Calculated properties

Q: What does PBEsol give for Co4GaGe3 (space group No. 146)?
A: The magnetic moment per atom is 0.12 μB/atom.

Task: estimate the HSE06 result for NaGaTe2 (space group No. 140).
Answer: magnetic moment per atom 0.00 μB/atom

Task: estimate the r2SCAN result for Ca3Ni2Ga9 (space group Immm).
Answer: magnetic moment per atom 0.00 μB/atom

Q: What does r2SCAN give for BaMg2Si2O7 (space group No. 63)?
A: The magnetic moment per atom is 0.00 μB/atom.

Task: estimate the r2SCAN result for LaScIr (space group P4/nmm).
Answer: magnetic moment per atom 0.00 μB/atom

Task: estimate the r2SCAN result for ordered ZnSe0.75S0.25 (space group No. 160).
Answer: magnetic moment per atom 0.00 μB/atom

Task: estimate the HSE06 result for ThTaN3 (space group No. 62).
Answer: magnetic moment per atom 0.00 μB/atom

Task: estimate the r2SCAN result for Nb2Ga3 (space group No. 43).
Answer: magnetic moment per atom 0.00 μB/atom

Q: What does r2SCAN+U give for Ba2CuScO4 (space group No. 123)?
A: The magnetic moment per atom is 0.00 μB/atom.

Q: What does r2SCAN+U+rVV10 give for Co2P2O7 (space group No. 14)?
A: The magnetic moment per atom is 0.00 μB/atom.

Q: What does r2SCAN+rVV10 give for Ti4SnO10 (space group P42/mnm)?
A: The magnetic moment per atom is 0.00 μB/atom.

Q: What does r2SCAN give for LiNb8Rh23 (space group P4/mmm)?
A: The magnetic moment per atom is 0.00 μB/atom.

Task: estimate the r2SCAN result for CsNdCuTe3 (space group No. 63) (remark: 4f moments left out).
Answer: magnetic moment per atom 0.00 μB/atom

Q: What does r2SCAN give for CsIOF4 (space group No. 62)?
A: The magnetic moment per atom is 0.00 μB/atom.

Q: What does revTPSS give for DyCu4Al8 (space group I4/mmm) (remark: 4f moments left out)?
A: The magnetic moment per atom is 0.00 μB/atom.

Task: estimate the HSEsol result for Ga2SiTe (space group I-42d).
Answer: magnetic moment per atom 0.00 μB/atom